Computed values

r2SCAN+rVV10 run on bilayer-stepped 4H-SiC(0001):H surface, reaction SiH2(g) + H* → SiH3* (insertion in a surface bond) at a surface C atom at a step's edge, in-plane supercell area 2.62 nm² (remark: not checked against measurements; a barrierless path may exist) finished: energy barrier measured from the adsorbed state = 0.60 eV, reverse barrier height E_b,rev = 2.73 eV, energetic span δE, max(E_j − E_i) with state j after state i = 0.60 eV
HSE06-D3(BJ)//r2SCAN+rVV10 run on Si0.5Ge0.5(100)-(2×1) with one H per dimer atom, etch step (*Ge)2(*GeH)SiH + Cl2(g) → (*Ge)2SiHCl + *GeHCl (Cl2 breaking the Si-Ge dimer bond), Si site, starting bonds (Å): H 1.49, Ge 2.38, Ge 2.39, Ge 2.44, cell 1.22 nm² (remark: r2SCAN+rVV10 missed its lab check on barriers; a lower path may exist; one random arrangement of the alloy) finished: energy barrier from the adsorbed state = 0.48 eV, E_TS relative to the separated reactants = 0.24 eV, transition-state energy relative to the final state, E_TS − E_FS = 3.44 eV, highest overall barrier between any state and a later state on the energy profile = 0.48 eV
HSE06-D3(BJ)//r2SCAN+rVV10 run on α-cristobalite SiO2(101) surface with 4.9 single silanol groups/nm², reaction O-SiHCl2* + NH2 → O-SiCl2* + NH3 (hydrogen abstraction by a radical; following O-H* + SiHCl3 → O-SiHCl2* + HCl; the grafted Si is bonded to one O of the surface), A_cell = 1.63 nm² (remark: not checked against measurements; depends by tenths of an eV on whether the radical is hydrogen-bonded; depends on whether the radical takes a hydrogen bond) finished: reaction barrier with respect to the adsorbed initial state = 0.10 eV, energy of the transition state with respect to the infinitely separated reactants = 0.04 eV, reverse activation energy relative to the adsorbed products = 0.95 eV, overall barrier for reaction and desorption, taken as the largest uphill energy difference from any earlier to any later state = 0.10 eV
rev-vdW-DF2//r2SCAN+rVV10 run on clean (10-10) facet of AlN, etch step *NH + HCl(g) → Cl (on 1 Al) + *NH-H (HCl splitting its H-Cl bond; once the site has reacted with 1 HCl), A_cell = 0.93 nm² (remark: not checked against measurements) finished: activation energy E_a with respect to the adsorbed reactant state = 0.24 eV, E_TS (relative to separated reactants) = -0.30 eV, back-reaction barrier = 1.81 eV
rev-vdW-DF2//r2SCAN+rVV10 run on clean Mo(110), reaction [C6H5N]H* + ZnEt2 → [C6H5N]ZnEt* + C2H6 (ZnEt2 = diethylzinc) at a full inhibitor layer of aniline (bound by aniline → C6H6N* + ½ H2; 2.6 per nm²), in-plane cell area 1.54 nm² (remark: not checked against measurements; its electronic state is in doubt) finished: reaction barrier from the adsorbed state = 1.53 eV, energy change of reaction from isolated reactants to adsorbed products = -1.05 eV, net reaction energy with reactants and products at infinite separation = -0.82 eV
HSE06-D3(BJ)//r2SCAN+rVV10 run on HfO2(001) (monoclinic phase, bare surface), etch step (*F)3(*O)2(*OH)HfF → the surface without it + HfF4(g) (HfF4 leaving; once the site has reacted with 4 HF), 1.06 nm² slab cell (remark: not checked against measurements; it's only for a move to another site; the saddle may be that of another motion; the surface is metastable, as it has a lower form) finished: reaction barrier = 1.70 eV, reverse activation energy from the adsorbed products = 0.83 eV, effective barrier including desorption, defined as the largest rise from any state to a later state = 3.60 eV
RPBE//r2SCAN+rVV10 run on bare Pt(111), reaction RuCp2 → C10H9Ru* + H* (dissociative adsorption), 1.07 nm² cell (remark: r2SCAN+rVV10 missed its lab check on barriers; a barrierless path may exist; a higher saddle may lie on the way; a lower path may exist; its electronic state is in doubt; the saddle covers only a later part of the step) finished: forward barrier from the beginning of the reaction path = 0.74 eV, TS energy vs. separated reactants = 0.97 eV, reverse barrier height E_b,rev = 0.24 eV, energetic span δE, max(E_j − E_i) with state j after state i = 0.97 eV
optB88-vdW//r2SCAN+rVV10 run on hydroxylated monoclinic ZrO2(-111), with 4.5 bridging OH per nm², carrying the product of O-H* + Ru(EtCp)2 → O-Ru(EtCp)* + EtCpH, reaction Ru(EtCp)* + H2 → RuH(EtCp)* + H* (with that H on an atom that held the fragment), in-plane cell area 1.33 nm² (remark: not checked against measurements; the precursor's own reaction is doubtful) finished: reaction barrier from the adsorbed state = 0.59 eV, apparent activation energy relative to the separated reactants = 0.48 eV, energy change of reaction from isolated reactants to adsorbed products = 0.25 eV
HSE06-D3(BJ)//r2SCAN+rVV10 run on (111) surface of silicon with one Br atop every top-layer Si atom, etch step (*Si)3SiBr + Br(g) → (*Si)2SiBr2 + *Si• (Br• breaking the Si-Si back bond), 1.15 nm² slab cell (remark: this method missed its lab check on barriers; a higher saddle may lie on the way; a lower path may exist; its electronic state is in doubt; semilocal DFT tends to lower or remove radicals' barriers; the saddle covers only part of the step) finished: energy barrier from the adsorbed state = 2.49 eV
rev-vdW-DF2//r2SCAN+rVV10 run on bare Cu(111), reaction RuCp2 → Ru(C5H5)* + C5H5* (dissociative adsorption), 0.88 nm² cell (remark: r2SCAN+rVV10 missed its lab check on barriers; a higher saddle may lie on the way; the saddle covers only a later part of the step; the saddle covers only part of the step) finished: energy barrier measured from the adsorbed state = 1.40 eV, TS energy vs. separated reactants = 0.84 eV, backward barrier from an intermediate = 0.96 eV, energetic span δE, max(E_j − E_i) with state j after state i = 1.40 eV
rev-vdW-DF2//r2SCAN+rVV10 run on amorphous Al2O3 surface bearing 7.2 OH groups per nm², reaction O-H* + Hf(OtBu)4 → O-Hf(OtBu)3* + tBuOH (Hf(OtBu)4 = tetrakis(tert-butoxo)hafnium), in-plane cell area 2.22 nm² (remark: r2SCAN+rVV10 missed its lab check on barriers; an approximate top, which may be no true saddle; includes a surface proton's move; one patch of a glass that a learned potential made; other bonds change too; the slab has a lower form) finished: reaction barrier from the adsorbed state = 0.25 eV
r2SCAN+rVV10 run on H/O/TiN(111) with a full O layer on the next-layer N sites and an H:O ratio of 1:3, H sitting on O, reaction O-H* + Ru(chd)(CO)3 → O-Ru(CO)3(chd·H)* (Ru(chd)(CO)3 = tricarbonyl(1,3-cyclohexadiene)ruthenium), in-plane cell area 0.93 nm² (remark: this method missed its lab check on barriers) finished: reaction barrier from the adsorbed state = 2.29 eV, apparent activation energy relative to the separated reactants = 1.39 eV
ωB97M-V//r2SCAN+rVV10 run on GaF3(01-12) at its fivefold site, ligand transfer F* + Si(CH3)4 → CH3* + SiF(CH3)3, which hands CH3 to a top Ga atom (originally bonded to 5 F), 2.01 nm² cell (remark: r2SCAN+rVV10 missed its lab check on barriers) finished: energy barrier from the adsorbed state = 0.63 eV, E_TS relative to the separated reactants = -0.36 eV, reverse activation energy from the adsorbed products = 1.27 eV, effective barrier including desorption, defined as the largest rise from any state to a later state = 1.51 eV
r2SCAN+rVV10 run on bare C-type (bixbyite) In2O3(111), etch step CHF3(g) → CHF2 (on 1 O) + F (on 2 In) (CHF3 breaking its C-F bond), A_cell = 1.78 nm² (remark: not checked against measurements) finished: activation energy E_a with respect to the adsorbed reactant state = 1.83 eV, E_TS (relative to separated reactants) = 1.21 eV, back-reaction barrier = 3.47 eV, overall barrier height (largest energy of any state relative to any preceding state) = 1.83 eV
rev-vdW-DF2//r2SCAN+rVV10 run on bare alpha-MoO3(010), ligand transfer O* + SOCl2 → O-SOCl* + Cl*, which hands Cl to a top Mo atom (originally bonded to 6 O), 1.29 nm² slab cell (remark: not checked against measurements; a lower path may exist; the slab may be too thin) finished: energy barrier from the adsorbed state = 1.76 eV, E_TS relative to the separated reactants = 1.55 eV, transition-state energy relative to the final state, E_TS − E_FS = 0.25 eV, highest overall barrier between any state and a later state on the energy profile = 1.76 eV
r2SCAN+rVV10 run on hydrogenated amorphous silicon carbon nitride (SiCN:H) with 39 at.% H (model composition Si36N22C28H54), reaction Si-CH3 + H2 → Si-H + CH4 of one molecule with one Si-CH3 bond, at the bond with the most stable TS found (remark: barely checked against measurements; the glass is a bond-switching model; probably about 0.2 eV too low, to judge by coupled cluster on molecules) finished: E_act with respect to the molecule's most favorable state next to the bond = 2.65 eV
r2SCAN+rVV10 run on bare C54-phase TiSi2(001), reaction HfCp2Me2 → C12H15Hf* + H* (by C-H scission; HfCp2Me2 = bis(cyclopentadienyl)dimethylhafnium), in-plane cell area 1.57 nm² (remark: this method missed its lab check on barriers; a lower, reacted state exists; the slab has a lower form) finished: reaction barrier from the adsorbed state = 0.64 eV
RPBE//r2SCAN+rVV10 run on clean Ge(001)-2×1, strained by −3.0% in its plane, reaction Si2H6(g) → Si2H5* + H* (dissociative adsorption) at the two atoms of one dimer (bare Ge and bare Ge), 2.41 nm² cell (remark: r2SCAN+rVV10 missed its lab check on barriers) finished: energy barrier measured from the adsorbed state = 0.37 eV, TS energy vs. separated reactants = 0.84 eV, reverse barrier height E_b,rev = 1.49 eV, energetic span δE, max(E_j − E_i) with state j after state i = 0.84 eV
r2SCAN+rVV10 run on bare Ru(0001), reaction RuCpEt(CO)2 → Ru(C5H5)Et(CO)* + CO* (RuCpEt(CO)2 = dicarbonyl(cyclopentadienyl)(ethyl)ruthenium), 1.01 nm² cell (remark: this method missed its lab check on barriers) finished: reaction barrier from the adsorbed state = 0.06 eV, apparent activation energy relative to the separated reactants = -3.17 eV
rev-vdW-DF2//r2SCAN+rVV10 run on amorphous TiO2 surface bearing 4.1 OH groups per nm², reaction TiCl4 → TiCl3* + Cl*, in-plane cell area 1.46 nm² (remark: r2SCAN+rVV10 missed its lab check on barriers; one patch of a glass that a learned potential made; the adsorbed molecule has a nearly broken bond) finished: reaction barrier from the adsorbed state = 0.54 eV
HSE06-D3(BJ)//r2SCAN+rVV10 run on Cu2O(100) with 5.6 bridging OH per nm² (a model of copper's native oxide), reaction EtOH → OEt* + H* (by O-H scission; EtOH = ethanol), 1.43 nm² cell (remark: r2SCAN+rVV10 missed its lab check on barriers) finished: reaction barrier from the adsorbed state = 0.73 eV, apparent activation energy relative to the separated reactants = -0.02 eV
HSE06-D3(BJ)//r2SCAN+rVV10 run on clean GaN(10-10), reaction Si (adatom) + Ga (top layer) → Si (top layer) + Ga (adatom) (an adatom's exchange into the top layer), 1.32 nm² cell (remark: not checked against measurements) finished: energy barrier = 0.95 eV, reverse barrier height E_b,rev = 2.56 eV
HSE06-D3(BJ)//r2SCAN+rVV10 run on wurtzite CoO(0001) with 5.7 bridging OH per nm² (a model of cobalt's native oxide), reaction Ru(EtCp)2 → C14H17Ru* + H* (by C-H scission, and then H2O leaves to the gas, taking the surface's OH with it; Ru(EtCp)2 = bis(ethylcyclopentadienyl)ruthenium), 1.40 nm² cell (remark: r2SCAN+rVV10 missed its lab check on barriers; an approximate top, which may be no true saddle; other bonds change too) finished: reaction barrier from the adsorbed state = 0.94 eV, apparent activation energy relative to the separated reactants = -0.06 eV
PBE0-D3(BJ) on r2SCAN+rVV10 geometries run on amorphous SiBCN with 8% H (modelled as Si28B24N54C8H10), reaction B-C + NH3 → B-NH2 + H-C of one molecule with one B-C bond, at one 1.62 Å bond picked as typical, with the attacked B bonded to 2 N and 1 C, and the leaving C to 3 B and 1 Si at angles of 104°, 113° and 133° to the bond (remark: barely checked against measurements; the glass is a bond-switching model; other bonds change too; this glass's gap and easiest reactions may be those of defects; probably about 0.2 eV too low, to judge by coupled cluster on molecules; includes the molecule's move from another atom, where it may react more easily) finished: E_act with respect to the molecule's most favorable state next to the bond = 3.06 eV